{"formula": "molybdenum phosphide", "sg": "P-6m2", "case": "C bound to the P vacancy, C adjacent to 6 Mo", "xc": "r2SCAN", "remark": "not checked against measurements", "binding energy of interstitial C to the vacancy (positive if they attract, without zero-point energy) [eV]": 4.78, "binding energy of interstitial C to the vacancy (positive if they attract, with zero-point energy) [eV]": 4.80}
{"formula": "pentatitanium trisilicide", "sg": "P63/mcm", "case": "C bound to the Ti vacancy, energetically most favorable Ti site, C adjacent to 5 Ti", "xc": "r2SCAN+rVV10 on rescaled r2SCAN geometries", "remark": "not checked against measurements; includes the vacancy's move to another kind of site; a site further from the vacancy may bind it more", "binding energy of interstitial C to the vacancy (positive if they attract, without zero-point energy) [eV]": -1.55, "binding energy of interstitial C to the vacancy (positive if they attract, with zero-point energy from r2SCAN) [eV]": -1.54}
{"formula": "NiSi", "sg": "Pnma", "case": "C trapped at a vacancy of Si, C next to 5 Ni", "xc": "r2SCAN", "remark": "not checked against measurements", "binding energy of interstitial C to the vacancy (positive if they attract, without zero-point energy) [eV]": 1.49, "binding energy of interstitial C to the vacancy (positive if they attract, with zero-point energy) [eV]": 1.53}